DFT results

According to DFT (r2SCAN), AlV<sub>6</sub>Sb [Pm-3] has a V 3d orbital occupancy per atom of 4.0, an E<sub>F</sub>-referenced center of mass of the occupied V 3d partial DOS of -1.38 eV, an Al 3p orbital occupancy per atom of 2.6, an E<sub>F</sub>-referenced center of mass of the occupied Al 3p partial DOS of -2.49 eV, a Sb 5s orbital occupancy per atom of 1.4 and an E<sub>F</sub>-referenced center of mass of the occupied Sb 5s partial DOS of -10.92 eV.